First-principles data

| Compound | Symmetry | Method | Result |
|---|---|---|---|
| trigonal CuAc2 | P-3m1, trigonal | PBE | net spin moment 0.00 Bohr magnetons per atom |
| monoclinic Li2TeO4 | C2/m, monoclinic | r²SCAN | formation energy per atom -1.64 eV atom⁻¹ |
| orthorhombic IrLuGe2 | Cmcm, orthorhombic | r²SCAN | average volume per atom 18.8 Å³ per atom |
| tetragonal CdHgPd2 | I4/mmm, tetragonal | r²SCAN | net spin moment 0.00 Bohr magnetons per atom |
| hexagonal PtCa2Ge3 | P6/mmm, hexagonal | r2SCAN+rVV10 | formation energy per atom -0.82 eV atom⁻¹ |
| trigonal Be2LiKF6 | P3, trigonal | r2SCAN+rVV10 | net spin moment 0.00 Bohr magnetons per atom |
| rhombohedral TiSrO3 | R3m, rhombohedral | r²SCAN | net spin moment 0.00 Bohr magnetons per atom |
| CaIrIn5 | P4/mmm | PBE | formation energy per atom -0.30 eV atom⁻¹ |